DFT results

| Formula | Symmetry | Case | Functional | Remark | Calculated E<sub>gap</sub> [eV] | measured |
|---|---|---|---|---|---|---|
| K2GeF6 | P-3m1 | +1% uniaxial strain along [0001] | DFT (PBEsol) | - | 6.02 | - |
| BaMnPb<sub>2</sub> | I4/mmm | - | DFT (LDA) | - | 0.00 | - |
| Mg<sub>3</sub>SnSi<sub>2</sub>N<sub>6</sub> | P31m | +2% biaxial strain in the (11-20) plane | HSE06@PBE | - | 1.45 | - |
| Ge<sub>2</sub>BiSbSe<sub>5</sub> | R3m | +1% biaxial strain in the (0001) plane | revTPSS | doubtful: the gap is so narrow that the bands may be crossed or inverted | 0.09 | - |
| Ta<sub>2</sub>NbC<sub>3</sub> | I4/mmm | - | DFT (PBE) | - | 0.00 | - |
| MgZn<sub>5</sub>O<sub>6</sub> | P3m1 | - | PBE0@PBE | - | 3.41 | - |
| CdPbSSe | R3m | -1% biaxial strain in the (10-10) plane | DFT (PBEsol) | - | 0.43 | - |
| ScAl3O6 | P-3m1 | - | hybrid DFT (HSE06) | - | 6.06 | - |
| KBeSb | P6<sub>3</sub>/mmc | - | GW (G0W0 from PBE) | - | 1.57 | - |
| Hf<sub>3</sub>Zr<sub>3</sub>Al<sub>2</sub>N<sub>2</sub> | Amm2 | +3.6% biaxial strain in the (100) plane, other dimensions held | DFT (PBE) | - | 0.00 | - |
| ordered Sn<sub>0.5</sub>Ge<sub>0.5</sub>S | Cc | - | hybrid DFT (HSE06) | - | 1.55 | - |
| MoAl<sub>2</sub> | I4<sub>1</sub>/amd | - | DFT (LDA) | - | 0.00 | MoAl2 (phase not stated): band gap 0 eV (metallic, no gap) |
| Ga2NAs | P3m1 | -2.4% biaxial strain in the (0001) plane | hybrid DFT (HSE06) | - | 0.00 | - |
| Mg<sub>4</sub>Zn<sub>3</sub>O<sub>7</sub> | R-3m | +2.4% biaxial strain in the (0001) plane | r2SCAN+D4 | - | 2.58 | - |
| ordered Sn<sub>0.25</sub>Ge<sub>0.75</sub>Se | Pm | +3% biaxial strain in the (001) plane | LDA (VWN) | - | 0.76 | - |
| HfAl<sub>3</sub> | Pm-3m | on the lattice of HfRh3 | SCAN | - | 0.00 | unstrained HfAl3 (I4/mmm): band gap 0 eV (metallic, no gap) |
| CaAl<sub>2</sub>HfO<sub>6</sub> | Imm2 | on the lattice of SrAl2HfO6 | DFT (PBEsol) | - | 4.10 | - |
| zinc-blende GaSb | F-43m | +3% uniaxial strain along [110] | B3LYP | - | 0.61 | unstrained GaSb (cubic, F-43m): band gap 0.72 eV (300 K) |
| ZnGeN<sub>2</sub> | P3m1 | +1.6% biaxial strain in the (10-10) plane | LAK | doubtful: the gap is so narrow that the bands may be crossed or inverted | 0.04 | unstrained ZnGeN2 (orthorhombic, Pna21): band gap 3.3 eV |
| HfZrTiN<sub>3</sub> | Imm2 | +1.5% uniaxial strain along [100], other dimensions held | AM05 | - | 0.00 | - |
| LiGaF<sub>4</sub> | R-3m | - | DFT (LDA) | - | 4.05 | - |
| FeTeS | Pmn2<sub>1</sub> | +4.5% shear strain between [001] and [100] | DFT (PBE) | - | 0.33 | - |
| InSbTe<sub>3</sub> | C2/m | on the lattice of BiSbTe3 | DFT (LDA) | - | 0.00 | - |
| FeSi-type OsSi | P213 | - | DFT (PBEsol) | - | 0.50 | band gap 0.34 eV (direct) |
| TaGe | F-43m | - | LAK | - | 0.00 | - |
| Nb<sub>3</sub>WMo<sub>3</sub> | R3m | +1% biaxial strain in the (0001) plane | DFT (LDA) | - | 0.00 | - |
| PbCdTe<sub>2</sub> | P3m1 | - | DFT (PBEsol) | - | 0.74 | - |
| ordered Hf<sub>0.5</sub>Zr<sub>0.5</sub>O<sub>2</sub> | P2<sub>1</sub>/m | - | PBE0 | - | 6.87 | - |
| calcite-type AlBO<sub>3</sub> | - | - | GW (G0W0 from PBE) | - | 8.46 | - |
| YSc<sub>4</sub>InN<sub>6</sub> | Cm | +2% biaxial strain in the (100) plane | hybrid DFT (HSE06) | - | 1.50 | - |
| MoReS<sub>4</sub> | R3m | at 6 GPa | r2SCAN+D3(BJ) | - | 0.00 | - |
| ordered Ga<sub>0.8</sub>Al<sub>0.2</sub>P | Cm | - | DFT (LDA) | - | 1.59 | - |